Calculated properties

| Formula | Symmetry | Theory | Photon-energy span of the hyperbolic band [eV] | Chroma in the L*a*b* color space | L* | a* | CIELAB yellow-blue coordinate b* | Lowest plasma energy ħω_p over all polarisations [eV] |
|---|---|---|---|---|---|---|---|---|
| LiIrB | Fddd | r2SCAN meta-GGA | 0.00 | 1 | 73 | 1 | 1 | 1.47 |
| NaPtSi | Pnma | r²SCAN+rVV10 | 0.00 | 5 | 81 | -3 | 4 | 3.91 |